Computed values

* Ta₃MoN₂ [#156], (0001) in-plane biaxial strain of -3%: PBEsol density of states within about 0.2 eV of the Fermi level 0.473 states/eV per atom, energy relative to the unstrained cell 21.74 meV/atom, mean in-plane stress, positive in tension -9.192 GPa
* Hg₃MgS₂Se₂ [#35]: TM median energy of the optical transitions 3.390 eV
* Rb₃CsAg₂Bi₂ [#6]: r2SCAN shear modulus (Hill average) 6.07 GPa, Young's modulus (Hill average) 16.07 GPa, Poisson's ratio (Hill average) 0.324, longitudinal speed of sound in a polycrystal 2.120 km/s, transverse speed of sound in a polycrystal 1.083 km/s
* InAl3STe5 [Cm]: r²SCAN+rVV10 lattice constant a 20.73 Å, lattice constant b 4.162 Å, lattice constant c 7.103 Å, density 4.779 g/cm³, mean distance to the nearest neighbour 2.538 Å, β of the conventional cell 100.9 °
* In₂SnGeGa₂Se₆ [#38], (001) in-plane biaxial strain of +1.5%: HSE12s density of states within about 0.4 eV of the Fermi level 0.341 states/eV per atom
* ScPtCoCu [#47]: PBEsol+SOC net magnetic moment 0.2 μB/atom
* PbCdSn₂Se₄ [#66]: PBEsol density 6.995 g/cm³, mean distance to the nearest neighbour 2.887 Å, lattice constant a 8.394 Å, lattice constant b 11.76 Å, lattice constant c 8.398 Å
* TiW₂Al₆ [#21]: LDA density of states within about 0.2 eV of the Fermi level 0.799 states/eV per atom
* Sn4Pb2S3Te3 [Pm]: M11 (remark: doubtful) computed band gap 3.7 eV
* AlO [#92], in the unit cell of GaO: PBEsol (remark: doubtful) mean electron effective mass 1.16 m_e
* Sc₃NiGa₃Ge₂ [#189]: HSE06 density of states within about 0.2 eV of the Fermi level 0.394 states/eV per atom
* RhMnNi2Se8 [C2/m], at 2 GPa: vdW-DF2 (remark: not the ground state) net magnetic moment 0.2 μB/atom
* Ca₃ZrTiRuO₉ [#38]: r2SCAN net magnetic moment 0.1 μB/atom
* Cu2CdGeS2Te2 [Ama2], +2.4% biaxial strain in the (100) plane: WC density of states within about 0.4 eV of the Fermi level 0.189 states/eV per atom
* CoNi4Cu3 [P2/m]: PBEsol lattice constant a 4.298 Å, lattice constant b 2.459 Å, lattice constant c 8.110 Å, density 9.383 g/cm³, mean distance to the nearest neighbour 2.444 Å, β of the conventional cell 90.28 °
* Fe3Pd2Pt4Ni3 [P2/m]: HSE06 computed band gap 0.0 eV